{"compound": "VHf2NbC4", "space_group": "P-1, triclinic", "method": "PBEsol", "density of states within about 0.4 eV of the Fermi level [states/eV per atom]": 0.374}
{"compound": "Sc4IrBi2", "space_group": "C2/c", "method": "HSE06", "density of states within about 0.4 eV of the Fermi level [states/eV per atom]": 0.533}
{"compound": "MgCu2SnSe4", "space_group": "P-42m", "system": "I substituting for Se, 1 in 16", "method": "optPBE-vdW", "remark": "doubtful: the average over energy may be far from the value at the Fermi level itself, and can even change the other way", "density of states within about 0.4 eV of the Fermi level [states/eV per atom]": 0.143}
{"compound": "Mg2Ni3As", "space_group": "R-3m", "system": "neutral As-on-Ni antisite, 24-atom cell", "method": "r2SCAN", "density of states within about 0.4 eV of the Fermi level [states/eV per atom]": 0.437}
{"compound": "Cu4Zn8Sn", "space_group": "C2/m", "system": "neutral Sn-on-Cu antisite, 26-atom cell", "method": "PBEsol", "density of states within about 0.4 eV of the Fermi level [states/eV per atom]": 0.308}
{"compound": "Pd2PtCu2", "space_group": "Pm, monoclinic", "method": "PBEsol", "density of states within about 0.4 eV of the Fermi level [states/eV per atom]": 0.871, "energy of mixing from Pt3Cu2 and Pd3Cu2 in the R-3m structure [meV/atom]": -7.134}
{"compound": "rhombohedral double perovskite Ba2LaIrO6", "system": "fluorine on the oxygen site, 1 of 18 replaced", "method": "PBEsol", "density of states within about 0.4 eV of the Fermi level [states/eV per atom]": 0.423, "spin polarisation near the Fermi level [%]": -48.29, "net spin moment of the cell [μB]": 4.997, "largest spin moment on one atom [μB]": 0.876}
{"compound": "MgTiCu4", "space_group": "F-43m, cubic", "system": "neutral missing magnesium atom, 24 atoms per supercell", "method": "HISS", "density of states within about 0.4 eV of the Fermi level [states/eV per atom]": 0.441}
{"compound": "La6YS8", "space_group": "I4/mmm, tetragonal", "method": "r2SCAN+D3(BJ)-ATM", "density of states within about 0.4 eV of the Fermi level [states/eV per atom]": 0.444}
{"compound": "Ni3Sn-type Ti3In", "system": "bismuth on the titanium site, 1 of 18 replaced", "method": "r2SCAN", "remark": "doubtful: the average over energy may be far from the value at the Fermi level itself, and can even change the other way", "density of states within about 0.4 eV of the Fermi level [states/eV per atom]": 1.114}
{"compound": "Sr2Pt4Ga3Sb", "space_group": "P-4m2, tetragonal", "system": "neutral missing platinum atom (site 1 of 3), 30 atoms per supercell", "method": "r2SCAN", "density of states within about 0.4 eV of the Fermi level [states/eV per atom]": 0.371}
{"compound": "ZrV3C4", "space_group": "R-3m, rhombohedral", "system": "neutral missing carbon atom (next to 3 V and 3 Zr), 32 atoms per supercell", "method": "PBEsol", "density of states within about 0.4 eV of the Fermi level [states/eV per atom]": 0.489}